DFT results

RPBE ΔSCF on r2SCAN+rVV10 geometries run on Pd(111) (clean surface), surface Pd atom (bonded to H and 9 Pd, and to Si of the adsorbate; 0.1 Å above the adsorbate-free surface's top heavy atom) beside reacted SiH2Cl2 (split into Cl2Si (on Pd) and 2 × H (on Pd)), at a coverage of 0.95/nm² (remark: its lab check passed, but had no case like this; other products may be lower) finished: core-level Pd 3d5/2 binding energy (from the Fermi level, calibrated to one measured line) = 336.01 eV, core-level Pd 3d5/2 binding-energy shift (relative to the substrate's own line) = 0.93 eV